Calculated properties

With DFT (LDA), we obtain for L10 NiFe [P4/mmm] (-2% biaxial strain in the (001) plane) an electronic DOS in a window of about ±0.2 eV centered on the Fermi energy of 0.731 states/eV per atom, an avg. Fermi velocity vF of 3.976 10⁵ m/s, a spin polarisation in the vicinity of the Fermi level of -12.52 % and a maximum local spin moment of 2.323 μ_B. Experimentally, unstrained Fe0.5Ni0.5 (alloy, Fm-3m) has an ordered moment of 2.54 μB (single crystal, for Fe, 300 K, disordered, neutron scattering).
With DFT-PBE, we obtain for SiGe [Cm] (in the unit cell of SiSn) (remark: doubtful) an electronic DOS in a window of about ±0.2 eV centered on the Fermi energy of 0.057 states/eV per atom.
With DFT-PBE, we obtain for Pb2FeNbO6 [P4/mmm] (uniaxial [001] strain of +2%, laterally clamped) (remark: not the ground state) an electronic DOS in a window of about ±0.2 eV centered on the Fermi energy of 0.257 states/eV per atom, a spin polarisation in the vicinity of the Fermi level of -53.39 %, a maximum local spin moment of 3.540 μ_B, a strain energy of 2.384 meV atom⁻¹ and an applied uniaxial stress (σ > 0 for tension) of 3.236 GPa. Measurements on unstrained PbFe0.5Nb0.5O3 (alloy, rhombohedral perovskite, R3) find an ordered moment of 2.55 μB (polycrystal, for Fe, 4.2 K, neutron diffraction).
With DFT-PBEsol, we obtain for SrCaFeNbO6 [F-43m] (P = 20 GPa) an electronic DOS in a window of about ±0.2 eV centered on the Fermi energy of 0.339 states/eV per atom, a spin polarisation in the vicinity of the Fermi level of -99.99 % and a maximum local spin moment of 0.914 μ_B.
With DFT-PBE, we obtain for an atomically thin sheet of VNbTe4 an electronic DOS in a window of about ±0.2 eV centered on the Fermi energy of 0.510 states/eV per atom, a spin polarisation in the vicinity of the Fermi level of -0.60 % and a maximum local spin moment of 1.050 μ_B.
Calculations on Ta2Nb2VN5 [C2/m] (at 6 GPa) with DFT-PBEsol yield an electronic DOS in a window of about ±0.2 eV centered on the Fermi energy of 0.456 states/eV per atom.
With DFT-PBEsol, we obtain for Pt3Rh [Cmmm] an electronic DOS in a window of about ±0.2 eV centered on the Fermi energy of 1.815 states/eV per atom.
With DFT (LDA), we obtain for Ga2MnSi [Fm-3m] (remark: not the ground state) an electronic DOS in a window of about ±0.2 eV centered on the Fermi energy of 0.974 states/eV per atom, an avg. Fermi velocity vF of 3.270 10⁵ m/s, a spin polarisation in the vicinity of the Fermi level of -62.56 % and a maximum local spin moment of 2.891 μ_B.